Compound; System; Method; Remark; avg. reaction energy, zero to current coverage [eV]; Mean reaction energy between 1.5 nm⁻² and this coverage [eV]
hydroxylated m-ZrO2(-111) (4.5 bridging OH nm⁻²) after exchange of 3.0 OH nm⁻² for Br; reaction OH(surface) + HBr(g) → Br(surface) + H2O(g), surface area of 1.33 nm² per cell; r2SCAN+rVV10; not checked against measurements; -0.55; -0.38